compound; system; method; remark; core-level Ta 4f7/2 binding energy (from the Fermi level, calibrated to one measured line) [eV]
bare cubic TaN(100), distorted; "surface Ta atom (bonded to 5 N, and to O of the adsorbate; 0.3 Å below the adsorbate-free surface's top heavy atom; one of 2 alike) beside intact adsorbed MoO2Cl2, coverage 0.65 per nm²"; PBEsol ΔSCF on r2SCAN+rVV10 geometries; "its lab check passed, but had no case like this; the thin slab distorts; the surface is metastable, as it has a lower form; the slab is probably too thin, so it may be 0.4 eV off; its calibration, in a metal, may not carry over"; 24.01